Simulation summary

Crystal & Space group & Theory & Remark & Energy of mixing from ZrIr2Co and ScIr2Co in the P4/mmm structure [meV/atom] \\
\hline
Zr2ScIr6Co3 & C2/m & r²SCAN & doubtful: the cell and its end members may not have kept one structure & -23.88 \\